First-principles data

Task: estimate the GGA-PBEsol result for ScY2MgO in P4/mmm.
Answer: bulk modulus B0 78 GPa